{"compound": "gaseous GaMe3(OH2)", "system": "name: aquatrimethylgallium", "method": "ωB97X-D3(BJ)", "maximum C–Ga–O valence angle [°]": 99}